huntite-type lanthanum scandium borate by HSE06 => electronic part of the relative permittivity (εel) 3.29, frequency of the softest optical mode at the Brillouin-zone center 45 cm-1, frequency of the highest optical mode at the Γ point (LO–TO splitting included) 1438 cm-1